Simulation summary

1. Fe8Ni3O18Te (space group No. 143): r²SCAN+U E_form -1.55 eV/atom
2. AlO5RhZr (space group No. 29): r2SCAN calculated minimum vertical gap between the valence and conduction bands 1.01 eV
3. K2NiF4-type Ba2O4Sn: r2SCAN E_form -2.61 eV/atom
4. perovskite DyFeO3: r2SCAN shear modulus μ 89 GPa, E 232 GPa
5. HgO3Zn2 (space group No. 15): r2SCAN magnetic moment per atom 0.00 Bohr magnetons per atom
6. O2Sc2Sr (space group No. 129): r2SCAN E_form -2.50 eV/atom
7. CLiN (space group No. 63), (101) surface plane: r2SCAN work function Φ 2.89 eV
8. Ba2CaI12Rb6 (space group No. 148), (11-20) surface plane: r2SCAN E_surf 0.11 J m-2
9. F7TaTi (space group No. 8): r²SCAN+U+rVV10 mass density 4.78 g/cm^3, ΔE vs. competing phases 90 meV per atom
10. FeHf2Nb (space group No. 63): r2SCAN mass density 11.48 g/cm^3, ΔE vs. competing phases 152 meV per atom, atomization energy per atom 5.90 eV/atom, density of states at the Fermi level 0.93 per eV per atom
11. Co2HfO6Sn (space group No. 73): r²SCAN+U+rVV10 mass density 7.33 g/cm^3
12. Y2Si (space group P-62m): r2SCAN E_form -0.66 eV/atom